Simulation summary

formula	space group	system	method	remark	result
LiMgPdSn-type SnCoFeTi	-	(110) surface plane, 8.5 Å thin film	LDA	doubtful	work function 4.8 eV
orthorhombic intermetallic AuAg	Imma	(001) surface plane, 16.2 Å thin film	MS-B86bl	doubtful: it includes the strain energy of another functional's geometry	surface energy σ 1.0 J/m²
Sc2InN3	Cmcm	(001) surface, 4.5 Å film	PBEsol	-	surface energy σ 1.1 J/m²
rhombohedral KCaBr3 (potassium calcium bromide)	R-3	(0001) surface plane, 14.3 Å thin film	HSE06	-	VBM depth below vacuum 8.3 eV
tetragonal intermetallic RuRh4Al5	P4/mmm	-	BEEF-vdW	doubtful: it includes the strain energy of another functional's geometry	formation enthalpy -1.0 eV per atom
BaPd4Bi2	P42/mnm	Sn substituting for Bi, 1 in 8	r²SCAN	-	near-Fermi-level density of states (DOS, window half-width ≈ 0.4 eV) 0.533 states/eV per atom
RhPtNi2	P4mm	-	PBEsol	doubtful	magnetization M 0.3 μ_B/atom
monoclinic Fe2P2O7	C2/m	neutral oxygen-site vacancy (site 1 of 3), calculated in a cell of 33 atoms	r²SCAN	-	total spin magnetic moment of the cell 24 Bohr magnetons; maximum local spin moment 3.640 Bohr magnetons
tetragonal CaCl2	-	(101) surface plane, 13.9 Å thin film	PBEsol	-	E_vac − E_CBM 2.2 eV
tetragonal Sn2TiO4 (tin titanium oxide)	P42/mbc	-	PBEsol	-	formation enthalpy -2.1 eV per atom
Mg11MnB4N12	Amm2	far pair	MS-PBEl	doubtful: it includes the strain energy of another functional's geometry	defect–defect interaction energy (negative if attractive) 0.041 eV
Cu4ZnCoPb2Se8	Amm2	-	MACE-MPA-0 (machine-learned potential)	-	bulk modulus 48 GPa